{"compound": "gas-phase reaction Ru(PhEt)(cod) → Ru(PhEt) + cod", "system": "PhEt: ethylbenzene, cod: 1,5-cyclooctadiene", "method": "PBE0-D3(BJ)", "shortest Ru-C distance to the leaving ligand in the reactant [Å]": 2.124, "longest Ru-C distance to the leaving ligand in the reactant [Å]": 2.138, "total Wiberg-Mayer bond order to the leaving ligand": 2.19, "Bader charge on the leaving ligand in the reactant [e]": -0.47, "electronic dissociation energy to unrelaxed fragments [kJ/mol]": 527}